First-principles data

compound & symmetry & case & functional & remark & surface energy [J/m²] & expt. \\
\hline
Ge1 Mo1 Si1 (100) & Pmn21 & 8.4 Å thick & LDA & - & 2.36 & - \\
CdGeN2 (cadmium germanium nitride) & P3m1 & (11-20)-oriented surface, 4.9 Å thick & WC & doubtful: it includes the strain energy of another functional's geometry & 0.99 & - \\
Li2 Mg1 O4 Zr1 (100) & I-4m2 & 4.2 Å thick & rigid-ion Morse (force field) & - & 1.32 & - \\
Si5C & Imm2 & (100) surface, 7.1 Å film & GGA-PBEsol & - & 1.41 & - \\
Co1 Ge2 Ni1 Si2 (11-20) & R-3m & 5.8 Å thick & GGA-PBEsol & - & 1.48 & - \\
C2 Pt1 Si2 Sn1 (010) & Imm2 & 9.7 Å thick & CHGNet 0.3.0 (machine-learned potential) & - & 1.16 & - \\
m-hafnium dioxide (001) & - & 13.2 Å thick & GGA-PBE & - & 1.38 & - \\
brookite (titania) & - & (010)-oriented surface, 4.6 Å thick & LDA & doubtful: it includes the strain energy of another functional's geometry & 1.03 & TiO2 (brookite, Pbca): mean surface energy 1 J/m² (calorimetry) \\